Calculated properties

According to DD-PBE0 on HSE06 geometries, an O interstitial in beta-silicon nitride (charge -1, spin 1/2, about Cs symmetry, nucleus: N with 3 Si at 1.70 to 1.77 Å, 2.52 Å from the atom with the most spin, mean of 2 alike) (remark: this charge is never the stable one) has an isotropic ¹⁴N hyperfine coupling a of -1.35 MHz, an axial ¹⁴N hyperfine coupling b (A∥ = a + 2b) of 0.30 MHz, a quadrupole coupling eQVzz/h of ¹⁴N of -2.58 MHz and a net spin on the atom (in its Voronoi cell) of -0.001 electrons.